Calculated properties

formula & case & method & remark & reverse activation barrier from the separately adsorbed products [eV] \\
\hline
CH₃OH(ads) → CH₂OH(ads) + H(ads) on Rh(111) at a F precoverage of 11.9 nm⁻² & surface cell area 1.01 nm² & r2SCAN+rVV10//rev-vdW-DF2 & the same calculation in rev-vdW-DF2 missed its lab check on clean surfaces' barriers; includes a transfer of charge that depends on the cell, and is probably overstated; the barrier may be too high, as the path starts above the reactants' lowest state; only an estimate, as no saddle converged; the slab's lower magnetic state isn't used & 0.97 \\
the reaction Ni(dmap)* → Ni* + dmap* on Ni/Si-terminated NiSi(111) precovered with 10.4 O per nm² & 1.16 nm² cell, dmap: 1-dimethylamino-2-propoxide & r2SCAN+rVV10//rev-vdW-DF2 & the same calculation in rev-vdW-DF2 missed its lab check on clean surfaces' barriers; the surface itself rearranges; the layer rearranges into a lower form than its reference; an adsorbed atom has sunk below the surface; the layer has a lower arrangement that the search missed; the search may have missed a lower arrangement of the layer; may include a further rebuilding of the surface; only an estimate, as no saddle converged & 1.62 \\